Compound & Symmetry & System & Method & Result \\
\hline
NiNbTe & P3m1 & - & r2SCAN+rVV10 & atomic volume 18.2 Å³/atom \\
FeIr2Rh & I-4m2 & at 4 GPa & LDA (VWN) & magnetic moment 0.64 μB per atom \\
BaCaGa4O8 & Imm2 & - & r2SCAN & longest center-to-vertex distance in the Ba coordination polyhedron 3.024 Å \\
B7NP6 & I-4m2 & - & GFN1-xTB (tight binding) & hole conductivity effective mass (directional harmonic mean) 0.297 m₀ \\